DFT results

[AM05] O6Si2Sn (C2) (remark: doubtful: it includes the strain energy of another functional's geometry): formation energy from the elements = -2.15 eV atom⁻¹
[DFT-LDA] NbSTe (P-6m2) (remark: doubtful: it includes the strain energy of another functional's geometry): formation energy from the elements = -0.79 eV atom⁻¹
[GGA-PBEsol] HgO6Pt3 (Cmmm): formation energy from the elements = -0.60 eV atom⁻¹
[SevenNet-0 (machine-learned potential)] Mg2STe (P3m1): formation energy from the elements = -1.10 eV atom⁻¹
[GGA-PBEsol] Pd2Ni2SeSTe2 (P3m1) (remark: doubtful: it includes the strain energy of another functional's geometry): formation energy from the elements = -0.24 eV atom⁻¹
[DFT-LDA] CMgPbSe (R3m): formation energy from the elements = 0.64 eV atom⁻¹
[SevenNet-0 (machine-learned potential)] HgInO2 (P4mm) (remark: doubtful: it includes the strain energy of another functional's geometry): formation energy from the elements = -0.70 eV atom⁻¹
[PET-OMat-S (machine-learned potential)] In4AuAlAs5P (Cm): formation energy from the elements = -0.16 eV atom⁻¹
[GGA-PBEsol] GeO4Ti (Pmmm) (remark: doubtful: it includes the strain energy of another functional's geometry): formation energy from the elements = -2.41 eV atom⁻¹
[SCAN] HfO8Ti2Zr (Amm2) (remark: doubtful: it includes the strain energy of another functional's geometry): formation energy from the elements = -3.52 eV atom⁻¹
[rev-vdW-DF2] BiGeS7Sb3 (P3m1): formation energy from the elements = -0.38 eV atom⁻¹
[PET-OMat-S (machine-learned potential)] beta1-NiZn (P4/mmm): formation energy from the elements = -0.25 eV atom⁻¹